First-principles data

DFT-PBEsol gives Cd2GaBiO6 (R3) (on the lattice of Mg2GaBiO6) a shear modulus (Hill average) of 67.74 GPa, a Young's modulus (Hill average) of 186.2 GPa, an elastic constant C11 of 393.3 GPa, an elastic constant C12 of 262.2 GPa and an elastic constant C13 of 188.0 GPa.
SOGGA gives sodium hexafluoroiridate(IV) (Na2IrF6) (P-31m, no. 162) (at 2.5 GPa) a density of states within about 0.2 eV of the Fermi level of 0.824 states/eV per atom, a spin polarisation near the Fermi level of -97.84 % and a largest spin moment on one atom of 0.692 μB.